DFT results

formula & symmetry & system & functional & calculated minimum vertical band gap [eV] \\
\hline
GeSn2N4 & P21/m & - & DFT (PBEsol) & 0.542 \\
AlGaN$_2$ & P3m1 & - & PBE0 & 4.715 \\
BaAlSiH & P3m1 & - & HSEsol & 1.622 \\
MoSSe & - & sheet & PBE0@PBE & 2.933 \\